First-principles data

Formula & Space group & Method & Remark & Result & experiment \\
\hline
ScHf2N3 & Immm & r²SCAN, from the optical spectrum & - & plasma frequency of the Drude term 7.43 eV & - \\
Al$_5$Sb$_3$Te$_3$ & Pmm2, No. 25 & HSE06 hybrid DFT & - & calculated E$_g$^dir 1.57 eV; calculated energy gap including spin-orbit interaction 1.43 eV & - \\
Cr$_3$O$_{14}$P$_4$Sr & P2$_1$/c, No. 14 & r²SCAN+U & - & largest local moment 3.17 μ_B; volume magnetization μ$_{0M}$ 0.00 T; energy of the lowest non-ferromagnetic order relative to the ferromagnetic state -9 meV per magnetic atom & - \\
Bi$_6$O$_{12}$Se & R$\bar{3}$, No. 148 & the Bethe-Salpeter equation (on r²SCAN's bands) & - & E$_b$^BSE (lowest singlet exciton) 0.293 eV; E(first non-dark singlet) − E(S$_1$) 0.000 meV & - \\
AgCd$_2$GaS$_4$ & Cm, No. 8 & HSE06 hybrid DFT & - & calculated E$_g$^dir 1.29 eV; crystallographic density D$_x$ 4.64 g cm⁻³; energy above the lowest-energy combination of other phases 59 meV per atom & AgCd2GaS4 (orthorhombic): density 4.7557 g/cm³ (from X-ray cell); AgCd2GaS4 (orthorhombic, Pmn21): optical gap 2.15 eV (300 K) \\
tetragonal GeNd₄Te₃ & I4/mmm & r²SCAN, for the best-conducting or the mean polarisation & above a zero of ε1 at 1.35 eV that is too damped to count & E$_{pl}$ of the lowest plasmon mode (best-conducting or average polarization) 14.63 eV & - \\
GeNSc$_2$ & P6$_3$/mmc, No. 194 & r²SCAN, for the best-conducting or the mean polarisation & above a zero of ε1 at 3.86 eV that is too damped to count & E$_{pl}$ of the lowest plasmon mode (best-conducting or average polarization) 14.34 eV & - \\
BaTiN2 & P4/nmm & HSE06 hybrid DFT & - & largest principal value of the lattice thermal conductivity tensor at 300 K (HSE06, phonon BTE) 10.64 W/m·K & - \\
BaMgBi2 & I4/mmm & r²SCAN+rVV10, for the best-conducting or the mean polarisation & - & E$_{pl}$ of the lowest plasmon mode (best-conducting or average polarization) 1.65 eV & - \\
Ca$_3$P$_4$Si$_2$ & P2$_1$/c, No. 14 & derived from AMSET without the carriers' screening of phonons (r²SCAN's bands fitted to HSE06's, with spin-orbit coupling), and from the phonons' Boltzmann equation (r²SCAN+rVV10) & - & peak p-type ZT at 600 K with the lattice thermal conductivity scaled from 300 K 0.072 & - \\
Mg$_6$S$_5$Se & C2/m, No. 12 & r2SCAN meta-GGA & - & r2SCAN Boltzmann-transport lattice thermal conductivity κ$_l$ along the best-conducting direction at 300 K 6.69 W/m·K & - \\
monoclinic ordered HgGeAs₀.₅P₁.₅(40-1) slab & C2 & r2SCAN meta-GGA & - & surface energy γ 0.57 J m-2 & - \\
H$_3$O$_2$ (44$\bar{1}$) surface & C2/c, No. 15 & r²SCAN+rVV10 & - & ionization energy 6.66 eV & - \\
Cu3Au-type InZr$_3$ & - & r²SCAN with the coupling to phonons & - & Sommerfeld coefficient γ (r2SCAN, SOC-corrected where applicable) 8.86 mJ/(mol K²) & - \\
nitrosyl fluoride & P2$_1$/m, No. 11 & optB86b-vdW & - & magnetic moment 0.00 μB per atom & - \\
CaTeO3 & P21 & r2SCAN meta-GGA & - & magnetic moment 0.00 μB per atom & - \\